{"compound": "TaMoO4", "space_group": "Cmmm", "method": "revTPSS", "mean density of states in a window of roughly ±0.2 eV centred on E_F [states/eV per atom]": 0.533}
{"compound": "Li3Ag3Cl5Br", "space_group": "No. 156", "method": "HSE06@PBE", "theoretical bandgap energy [eV]": 2.85}
{"compound": "GaBNSb", "space_group": "No. 187", "system": "at the lattice parameters of AlBNSb", "method": "vdW-DF-cx", "lowest optical phonon frequency at Γ (imaginary shown as negative) [1/cm]": -266.4}
{"compound": "Sc2YAlO6", "space_group": "No. 146", "method": "DFT-PBEsol", "remark": "doubtful", "conduction-band effective mass [m_0]": 3.21}
{"compound": "HfWN", "space_group": "No. 157", "system": "(11-20) in-plane biaxial strain of +2.4%", "method": "SevenNet-0 (machine-learned potential)", "V/N [Å^3/atom]": 14.1}
{"compound": "GeTiO4", "space_group": "No. 216", "system": "(001) in-plane biaxial strain of -4.5%", "method": "DFT-PBE", "energy difference ΔE with respect to the unstrained lattice [meV per atom]": 21.10, "average of the two in-plane principal stresses (tension taken as positive) [GPa]": -3.157}
{"compound": "Ag5FBr4", "space_group": "No. 139", "method": "PET-MAD-S 1.6 (machine-learned potential)", "heat of formation [eV per atom]": -0.61}
{"compound": "La2CdSnO6", "space_group": "No. 14", "method": "DFT-PBEsol", "conduction-band effective mass [m_0]": 0.62}
{"compound": "Cd2AsCl", "space_group": "No. 156", "method": "DFT-PBE", "shear modulus (VRH average) [GPa]": 6.36, "aggregate Young's modulus Y (VRH) [GPa]": 17.46, "single-crystal elastic constant C11 [GPa]": 49.23, "single-crystal elastic constant C12 [GPa]": 38.51, "single-crystal elastic constant C13 [GPa]": 10.44, "single-crystal elastic constant C33 [GPa]": 21.46}
{"compound": "Al3P2As", "space_group": "No. 156", "method": "DFT-PBEsol", "single-crystal elastic constant C13 [GPa]": 43.67, "single-crystal elastic constant C33 [GPa]": 157.6, "single-crystal elastic constant C44 [GPa]": 38.37, "ν_H": 0.273, "Vickers hardness (empirical model) [GPa]": 6.589, "polycrystalline P-wave velocity [km s⁻¹]": 7.024}
{"compound": "IrCuAl4", "space_group": "No. 123", "method": "SevenNet-l3i5 (machine-learned potential)", "remark": "without LO-TO splitting", "highest optical phonon frequency at Γ [1/cm]": 398}
{"compound": "Sn4C3Ge", "space_group": "R3m", "method": "WC", "remark": "doubtful: it includes the strain energy of another functional's geometry", "heat of formation [eV per atom]": 0.79}